Simulation summary

complex of one nitrogen vacancy and 2 hydrogen atoms near the interface of Al2O3 on GaN(0001), 1.5 Å into the GaN from interface 1, the Ga face, (0001), of GaN against Al2O3
functional: HSE06
remark: one site in one model; the defect moves or rebonds away from this site; includes a wider rearrangement of the stack; not checked against measurements
binding energy (positive if bound) relative to 2 separate atoms of interstitial H 5.1 Å into the GaN (Fermi level at the CBM of GaN): 2.91 eV